Calculated properties

Crystal & System & Theory & Remark & Result \\
\hline
amorphous InZnO_x (In/Zn = 5/1) & In atom (neighbours O at 2.12, 2.17, 2.18, 2.26 and 2.31 Å; H at 1.94 Å; nearest metal Zn at 3.22 Å; 1.94 Å from the defect) at interstitial H (charge -1; as H on metal; nearest metals In at 1.9 Å, In at 2.0 Å, In at 2.9 Å, In at 3.1 Å and In at 3.3 Å) & r²SCAN ΔSCF & not checked against measurements; a learned potential made the glass; usually not the lowest form at this charge; includes a lasting rearrangement of the glass; without the cell's charged background, about 0.2 eV higher per unit of positive charge & In 3d core-level shift (CLS) from the mean In binding energy in the pristine film 0.11 eV \\
amorphous InGaZnO_x (In/Ga/Zn molar ratio 1/1/4) & In atom (neighbours O at 2.15, 2.19, 2.19, 2.24 and 2.38 Å; H at 1.85 Å; nearest metal Ga at 3.10 Å; 1.85 Å from the defect) at an O vacancy holding one H (charge -1; as H on metal; the missing O was bonded to 1 In and 2 Zn; nearest metals Zn at 1.6 Å, Zn at 1.8 Å, In at 1.8 Å, Zn at 2.8 Å and In at 2.9 Å) & HSE06 ΔSCF on r²SCAN geometries & not checked against measurements; a learned potential made the glass; metals trap two of the electrons, and in HSE06 such forms are almost never as stable as charge +1; without the cell's charged background, about 0.2 eV higher per unit of positive charge & In 3d core-level shift (CLS) from the mean In binding energy in the pristine film -0.13 eV \\
amorphous In-Ga oxide (In:Ga = 1:1) & In atom (neighbours O at 2.07, 2.07, 2.10 and 2.19 Å; H at 1.90 Å; nearest metal Ga at 3.29 Å; 1.9 Å from the defect) at an O vacancy holding two H (charge 0; as two H on metals; the missing O was bonded to 3 In and 1 Ga; nearest metals In at 1.9 Å, In at 2.1 Å, Ga at 2.4 Å, In at 2.5 Å and In at 3.9 Å) & r²SCAN ΔSCF & not checked against measurements; a learned potential made the glass & In 3d core-level shift (CLS) from the mean In binding energy in the pristine film 0.08 eV \\
amorphous InGaO_x (In/Ga = 3/1) & In atom (neighbours O at 2.03, 2.04, 2.05 and 2.10 Å; nearest metal Ga at 3.14 Å; 2.17 Å from the defect) at an O vacancy (charge +2; the missing O was bonded to 3 In; nearest metals In at 2.2 Å, In at 2.3 Å, In at 2.4 Å, Ga at 3.6 Å and Ga at 3.8 Å) & LAK ΔSCF on r²SCAN geometries & not checked against measurements; a learned potential made the glass; includes a lasting rearrangement of the glass; without the cell's charged background, about 0.2 eV higher per unit of positive charge & In 3d core-level shift (CLS) from the mean In binding energy in the pristine film 0.55 eV \\
amorphous InGaO_x (In/Ga = 1/2) & In atom (with a share of the trapped electrons; neighbours O at 2.13, 2.27, 2.31, 2.46 and 2.53 Å; nearest metal Ga at 2.64 Å; 1.68 Å from the defect) at an O vacancy (charge 0; the missing O was bonded to 2 In and 1 Ga; nearest metals Ga at 1.6 Å, In at 1.7 Å, In at 2.7 Å, In at 2.9 Å and Ga at 3.4 Å) & LAK ΔSCF on r²SCAN geometries & not checked against measurements; a learned potential made the glass & In 3d core-level shift (CLS) from the mean In binding energy in the pristine film 0.02 eV \\
amorphous InGaZnO_x (In/Ga/Zn molar ratio 10/1/1) & In atom (neighbours O at 2.05, 2.05, 2.23, 2.28, 2.38 and 2.40 Å; nearest metal Ga at 3.10 Å), quenched sample no. 7, free of defects & LAK ΔSCF on r²SCAN geometries & not checked against measurements; a learned potential made the glass & In 3d core-level shift (CLS) from the mean In binding energy in the pristine film 0.20 eV \\
amorphous In2O3 & In atom (neighbours O at 2.09, 2.11, 2.17, 2.25, 2.30 and 2.37 Å; nearest metal In at 3.21 Å), defect-free, quenched sample 5 & r²SCAN ΔSCF & not checked against measurements; a learned potential made the glass & In 3d core-level shift (CLS) from the mean In binding energy in the pristine film -0.13 eV \\
amorphous InGaZnO_x (In/Ga/Zn molar ratio 1/1/2) & In atom (neighbours O at 2.04, 2.05, 2.07 and 2.14 Å; nearest metal Zn at 3.03 Å; 2.16 Å from the defect) at an O vacancy (charge +2; the missing O was bonded to 1 In, 1 Ga and 1 Zn; nearest metals In at 2.2 Å, Ga at 2.3 Å, Zn at 2.4 Å, Zn at 3.2 Å and Zn at 3.3 Å) & HSE06 ΔSCF on r²SCAN geometries & not checked against measurements; a learned potential made the glass; without the cell's charged background, about 0.2 eV higher per unit of positive charge & In 3d core-level shift (CLS) from the mean In binding energy in the pristine film 0.94 eV \\
amorphous InZnO_x (In/Zn = 2/1) & In atom (with a share of the trapped electrons; neighbours O at 2.21, 2.22, 2.25 and 2.36 Å; nearest metal Zn at 2.72 Å; 1.84 Å from the defect) at an O vacancy with one H 3.8 Å away (charge -1; as H on metal; the missing O was bonded to 3 In and 1 Zn; the metals nearest to the vacant site are Zn at 1.8 Å, In at 1.8 Å, In at 2.2 Å, Zn at 2.9 Å and In at 3.2 Å) & r²SCAN ΔSCF & not checked against measurements; a learned potential made the glass; it may ionize in a larger cell; metals trap two of the electrons, and in HSE06 such forms are almost never as stable as charge +1; without the cell's charged background, about 0.2 eV higher per unit of positive charge & In 3d core-level shift (CLS) from the mean In binding energy in the pristine film -0.20 eV \\
amorphous In-Ga-Zn oxide (In:Ga:Zn = 2:1:3) & In atom (neighbours O at 2.09, 2.13, 2.22, 2.26 and 2.33 Å; H at 1.92 Å; nearest metal Zn at 2.92 Å; 1.92 Å from the defect) at interstitial H (charge -1; as H on metal; nearest metals In at 1.9 Å, In at 2.0 Å, In at 3.0 Å, Zn at 3.5 Å and Zn at 3.6 Å) & LAK ΔSCF on r²SCAN geometries & not checked against measurements; a learned potential made the glass; usually not the lowest form at this charge; includes a lasting rearrangement of the glass; without the cell's charged background, about 0.2 eV higher per unit of positive charge & In 3d core-level shift (CLS) from the mean In binding energy in the pristine film -0.19 eV \\
amorphous InGaZnO_x (In/Ga/Zn molar ratio 4/1/1) & In atom (with a share of the trapped electrons; neighbours O at 2.14, 2.15, 2.19 and 2.23 Å; nearest metal In at 2.87 Å; 2.23 Å from the defect) at an O vacancy (charge 0; the missing O was bonded to 3 In and 1 Zn; nearest metals In at 1.9 Å, In at 2.2 Å, Zn at 2.5 Å, In at 2.6 Å and Ga at 3.2 Å) & LAK ΔSCF on r²SCAN geometries & not checked against measurements; a learned potential made the glass & In 3d core-level shift (CLS) from the mean In binding energy in the pristine film -0.44 eV \\
amorphous InZnO_x (In/Zn = 1/1) & In atom (neighbours O at 2.16, 2.21, 2.23, 2.25 and 2.32 Å; H at 1.80 Å; nearest metal Zn at 2.98 Å; 1.8 Å from the defect) at interstitial H (charge -1; as H on metal; nearest metals In at 1.8 Å, In at 2.7 Å, Zn at 2.9 Å, In at 2.9 Å and Zn at 3.5 Å) & r²SCAN ΔSCF & not checked against measurements; a learned potential made the glass; the structure isn't a minimum in HSE06; usually not the lowest form at this charge; without the cell's charged background, about 0.2 eV higher per unit of positive charge & In 3d core-level shift (CLS) from the mean In binding energy in the pristine film -0.37 eV \\
HfO2 on In3GaZn2O8 (both amorphous) & In atom (bonded to 5 O at 2.09 to 2.17 Å; 2.3 Å from the defect's centre; 1.8 Å into the amorphous In3GaZn2O8 from the interface) at an O vacancy (charge +2; 0.4 Å into the amorphous HfO2 from the interface) in a stack & PBEsol ΔSCF on HSE06 geometries & atoms' shifts narrowly missed their lab check; one small model of the interface; includes a wider rearrangement of the stack; atoms move off their sites & ΔEB(In 3d) relative to the same atom in the defect-free system 0.41 eV; In 3d core-level shift in the initial-state approximation, with respect to the same atom in the absence of the defect 0.41 eV; final-state contribution to the In 3d core-level shift relative to the same atom without the defect 0.00 eV \\
amorphous In-Ga-Zn oxide (In:Ga:Zn = 5:1:6) & In atom (with a share of the trapped electrons; neighbours O at 2.08, 2.16 and 2.19 Å; H at 2.24 Å; nearest metal Zn at 2.56 Å; 1.97 Å from the defect) at an O vacancy with one H 3.7 Å away (charge -1; as H on metal; the missing O was bonded to 2 In and 2 Zn; the metals nearest to the vacant site are Zn at 1.8 Å, In at 2.0 Å, Zn at 2.3 Å, In at 2.7 Å and In at 3.4 Å) & LAK ΔSCF on r²SCAN geometries & not checked against measurements; a learned potential made the glass; it may ionize in a larger cell; metals trap two of the electrons, and in HSE06 such forms are almost never as stable as charge +1; without the cell's charged background, about 0.2 eV higher per unit of positive charge & In 3d core-level shift (CLS) from the mean In binding energy in the pristine film -0.77 eV \\
amorphous InGaZnO_x (In/Ga/Zn molar ratio 4/2/3) & In atom (with a share of the trapped electrons; neighbours O at 2.10, 2.22, 2.24, 2.37 and 2.45 Å; nearest metal In at 2.82 Å; 2.13 Å from the defect) at an O vacancy holding one H (charge -1; as H on metal; the missing O was bonded to 2 In and 2 Zn; nearest metals In at 1.7 Å, In at 2.1 Å, Zn at 2.3 Å, Zn at 2.3 Å and In at 3.2 Å) & r²SCAN ΔSCF & not checked against measurements; a learned potential made the glass; metals trap two of the electrons, and in HSE06 such forms are almost never as stable as charge +1; without the cell's charged background, about 0.2 eV higher per unit of positive charge & In 3d core-level shift (CLS) from the mean In binding energy in the pristine film -0.23 eV \\
amorphous In-Ga oxide (In:Ga = 2:1) & In atom (neighbours O at 2.10, 2.10, 2.12, 2.24 and 2.26 Å; nearest metal Ga at 3.18 Å; 2.59 Å from the defect) at interstitial H (charge +1; as a hydroxyl; nearest metals In at 2.6 Å, In at 2.6 Å, In at 2.8 Å, Ga at 2.8 Å and Ga at 3.0 Å) & HSE06 ΔSCF on r²SCAN geometries & not checked against measurements; a learned potential made the glass; without the cell's charged background, about 0.2 eV higher per unit of positive charge & In 3d core-level shift (CLS) from the mean In binding energy in the pristine film 0.48 eV \\
amorphous InGaZnO_x (In/Ga/Zn molar ratio 2/1/1) & metal with a share of the trapped electrons at an O vacancy holding one H (charge -1; with two electrons trapped on metals) & r²SCAN ΔSCF & not checked against measurements; a learned potential made the glass; without the cell's charged background, about 0.2 eV higher per unit of positive charge; most sites may ionize in a larger cell; some sites aren't minima in HSE06; some sites include a lasting rearrangement of the glass; most sites are probably less stable than at charge +1 & minimum In 3d core-level binding-energy shift over 33 In sites (relative to the In mean in the defect-free film) -0.81 eV; In 3d binding energy minus its mean over In atoms in the defect-free film, highest of 33 sites where the atom in question is In 0.03 eV; ΔEB(In 3d) relative to the In average in the defect-free film (mean of the 8 sites coordinated to 3 O) -0.50 eV; ΔEB(In 3d) relative to the In average in the defect-free film (mean of the 14 sites coordinated to 4 O) -0.45 eV; mean In 3d binding-energy shift of the 3 sites coordinated by 4 O and 1 H, referenced to the mean for In in the defect-free film -0.31 eV; ΔEB(In 3d) relative to the In average in the defect-free film (mean of the 5 sites coordinated to 5 O) -0.61 eV \\
amorphous InGaZnO_x (In/Ga/Zn molar ratio 1/4/1) & In atom (neighbours O at 2.09, 2.15, 2.16 and 2.25 Å; H at 1.83 Å; nearest metal Ga at 3.21 Å; 1.83 Å from the defect) at interstitial H (charge -1; as H on metal; nearest metals In at 1.8 Å, In at 3.0 Å, Ga at 3.1 Å, Ga at 3.2 Å and Ga at 3.2 Å) & HSE06 ΔSCF on r²SCAN geometries & not checked against measurements; a learned potential made the glass; usually not the lowest form at this charge; includes a lasting rearrangement of the glass; without the cell's charged background, about 0.2 eV higher per unit of positive charge & In 3d core-level shift (CLS) from the mean In binding energy in the pristine film -0.31 eV \\
amorphous InGaZnO_x (In/Ga/Zn molar ratio 5/1/3) & In atom (neighbours O at 2.05, 2.13, 2.15, 2.17 and 2.38 Å; nearest metal Zn at 2.79 Å; 3.98 Å from the defect) at interstitial H (charge +1; as a hydroxyl; nearest metals Zn at 2.4 Å, Zn at 2.5 Å, Zn at 2.5 Å, In at 2.6 Å and In at 2.7 Å) & r²SCAN ΔSCF & not checked against measurements; a learned potential made the glass; the structure isn't a minimum in HSE06; includes a lasting rearrangement of the glass; without the cell's charged background, about 0.2 eV higher per unit of positive charge & In 3d core-level shift (CLS) from the mean In binding energy in the pristine film 0.23 eV \\
model 2 of an amorphous SiO2 film on amorphous InGaZnO4 & In atom (bonded to 4 O at 2.10 to 2.12 Å and 1 N at 2.13 Å; bonded to the added N; 0.1 Å into the amorphous InGaZnO4 from the interface) at an O vacancy with added N (charge -1; 1.7 Å into the amorphous SiO2 from the interface) in a stack & r²SCAN ΔSCF on HSE06 geometries & atoms' shifts narrowly missed their lab check; one small model of the interface & In 3d CLS vs. mean BE inside defect-free a-InGaZnO4 -0.23 eV \\
amorphous HfO2 on amorphous InGaZn4O7 & In atom (bonded to 1 H at 1.80 Å and 4 O at 2.11 to 2.17 Å; bonded to the added H; 1.8 Å into the amorphous InGaZn4O7 from the interface) at an O vacancy with added 2 H (charge +2; 1.4 Å into the amorphous InGaZn4O7 from the interface) in a stack & r²SCAN ΔSCF on HSE06 geometries & atoms' shifts narrowly missed their lab check; one small model of the interface; includes a wider rearrangement of the stack; atoms move off their sites & In 3d CLS vs. mean BE inside defect-free a-InGaZn4O7 -0.23 eV \\
InP (indium(III) phosphide) & indium-site tin next to a phosphorus-site vacancy, charge 0, atom: In with 3 P at 2.59 to 2.71 Å and 1 In at 3.05 Å, 2.1 Å from the defect & PBEsol ΔSCF on r²SCAN geometries & such values missed their lab check, which had only other elements; one k-point can split like atoms by about 0.3 eV & In 3d core-level shift (CLS) referenced to the ideal bulk crystal -0.20 eV \\
amorphous InZnO_x (In/Zn = 1/2) & In atom (with a share of the trapped electrons; neighbours O at 2.16, 2.21, 2.24 and 2.25 Å; nearest metal Zn at 2.88 Å; 3.12 Å from the defect) at interstitial H (charge -1; as a hydroxyl; nearest metals Zn at 2.4 Å, Zn at 2.4 Å, In at 2.6 Å, In at 2.7 Å and Zn at 2.7 Å) & HSE06 ΔSCF on r²SCAN geometries & not checked against measurements; a learned potential made the glass; it may ionize in a larger cell; metals trap two of the electrons, and in HSE06 such forms are almost never as stable as charge +1; includes a lasting rearrangement of the glass; without the cell's charged background, about 0.2 eV higher per unit of positive charge & In 3d core-level shift (CLS) from the mean In binding energy in the pristine film -1.01 eV \\
amorphous Al2O3 on cubic bixbyite In2O3(001) & In atom (bonded to 5 O at 2.14 to 2.33 Å and 1 In at 2.88 Å; 3.9 Å from the defect's centre; 1.3 Å into the bixbyite In2O3 from the interface) at an O vacancy with 2 N in place of 2 O beside it (charge +4; 0.9 Å into the amorphous Al2O3 from the interface) in a stack & r²SCAN ΔSCF on HSE06 geometries & atoms' shifts narrowly missed their lab check; one small model of the interface; includes a wider rearrangement of the stack; atoms move off their sites & core-level In 3d binding-energy shift (relative to the mean line inside the bixbyite In2O3 without the defect) 1.16 eV \\